Computed values

Compound; Space group; Functional; Result
Ce2SeCl2; R-3m; r²SCAN+rVV10; "Ce 5d orbital occupancy per atom 1.9; cerium 5d band centre (filled states only, Fermi level at zero) -3.58 eV; Ce 4f orbital occupancy per atom 1.3; cerium 4f band centre (filled states only, Fermi level at zero) -0.63 eV; Se 4p orbital occupancy per atom 4.3; selenium 4p band centre (filled states only, Fermi level at zero) -4.63 eV"
tantalum niobium carbide TaNb₅C₆; C2/m, no. 12; r2SCAN; "Ta 5d orbital occupancy per atom 3.6; Nb 4d orbital occupancy per atom 3.9; C 2p orbital occupancy per atom 3.3; carbon 2p band centre (filled states only, Fermi level at zero) -4.61 eV"
yttrium titanium iridium silicide Y₂TiIr₃Si₄; P-4m2, no. 115; r2SCAN; "Y 4d orbital occupancy per atom 2.1; yttrium 4d band centre (filled states only, Fermi level at zero) -2.83 eV; Ti 3d orbital occupancy per atom 2.9; titanium 3d band centre (filled states only, Fermi level at zero) -1.91 eV; Ir 5d orbital occupancy per atom 8.1; iridium 5d band centre (filled states only, Fermi level at zero) -3.40 eV"
MnGeO₃; Pmma, no. 51; r²SCAN+U; "O 2p orbital occupancy per atom 5.1; band center ε_2p − E_VBM of occupied O states -4.00 eV"
Mn-Pd-Au compound MnPdAu₄; C2/m, no. 12; r2SCAN; "Mn 3d orbital occupancy per atom 5.4; manganese 3d band centre (filled states only, Fermi level at zero) -3.54 eV; Pd 4d orbital occupancy per atom 9.5; palladium 4d band centre (filled states only, Fermi level at zero) -2.39 eV; Au 5d orbital occupancy per atom 9.7; gold 5d band centre (filled states only, Fermi level at zero) -4.53 eV"
palladium aluminum telluride Pd₉Al₂Te; P4/mmm, no. 123; r2SCAN; "Pd 4d orbital occupancy per atom 9.3; palladium 4d band centre (filled states only, Fermi level at zero) -2.80 eV; Al 3p orbital occupancy per atom 1.9; aluminum 3p band centre (filled states only, Fermi level at zero) -3.90 eV; Te 5s orbital occupancy per atom 1.8; tellurium 5s band centre (filled states only, Fermi level at zero) -12.40 eV"
Ag₄Sr₂Sb₃As; P-4m2, no. 115; r²SCAN+rVV10; "As 4s orbital occupancy per atom 1.9; arsenic 4s band centre (filled states only, Fermi level at zero) -10.73 eV; As 4p orbital occupancy per atom 3.9; arsenic 4p band centre (filled states only, Fermi level at zero) -3.07 eV"
dysprosium iridium germanide Dy₃Ir₄Ge₁₃; Pm-3n, no. 223; r2SCAN; "Ge 4p orbital occupancy per atom 2.6; germanium 4p band centre (filled states only, Fermi level at zero) -3.78 eV"
cesium tungsten oxide Cs₂WO₄; C2/m, no. 12; r2SCAN; "Cs 5p orbital occupancy per atom 5.9; band center ε_5p − E_VBM of occupied Cs states -5.92 eV; W 5d orbital occupancy per atom 3.2; band center ε_5d − E_VBM of occupied W states -2.76 eV; O 2p orbital occupancy per atom 4.9; band center ε_2p − E_VBM of occupied O states -1.29 eV"
HfTi2Pd4As4; Pm; r2SCAN; "Hf 5d orbital occupancy per atom 3.1; hafnium 5d band centre (filled states only, Fermi level at zero) -3.28 eV; Ti 3d orbital occupancy per atom 2.9; titanium 3d band centre (filled states only, Fermi level at zero) -2.22 eV; Pd 4d orbital occupancy per atom 9.2; palladium 4d band centre (filled states only, Fermi level at zero) -3.79 eV"
Pa-Pt-Al compound PaPt₂Al; P6₃/mmc, no. 194; r2SCAN; "Pa 6d orbital occupancy per atom 3.2; protactinium 6d band centre (filled states only, Fermi level at zero) -3.38 eV; Pa 5f orbital occupancy per atom 1.6; protactinium 5f band centre (filled states only, Fermi level at zero) -1.73 eV; Pt 5d orbital occupancy per atom 8.8; platinum 5d band centre (filled states only, Fermi level at zero) -4.19 eV"
NH₄HCO₂; Pc, no. 7; r²SCAN+rVV10; "N 2p orbital occupancy per atom 4.3; band center ε_2p − E_VBM of occupied N states -6.54 eV"
Sc-Mg-Ag compound ScMg₄Ag₅; P4/mmm, no. 123; r2SCAN; "Sc 3d orbital occupancy per atom 1.9; scandium 3d band centre (filled states only, Fermi level at zero) -1.73 eV; Ag 4d orbital occupancy per atom 9.9; silver 4d band centre (filled states only, Fermi level at zero) -5.34 eV"
Y-Ni-Cu-Al compound YNi₃CuAl; P2/m, no. 10; r2SCAN; "Al 3p orbital occupancy per atom 2.5; aluminum 3p band centre (filled states only, Fermi level at zero) -3.58 eV"
Ca-Ir-Cu compound Ca₃IrCu₂; Pnma, no. 62; r2SCAN; "Ir 5d orbital occupancy per atom 8.7; iridium 5d band centre (filled states only, Fermi level at zero) -2.28 eV; Cu 3d orbital occupancy per atom 9.8; copper 3d band centre (filled states only, Fermi level at zero) -2.90 eV"
GePTe; Pnna, no. 52; r²SCAN+rVV10; "Te 5s orbital occupancy per atom 1.8; band center ε_5s − E_VBM of occupied Te states -10.62 eV; Te 5p orbital occupancy per atom 4.2; band center ε_5p − E_VBM of occupied Te states -2.21 eV"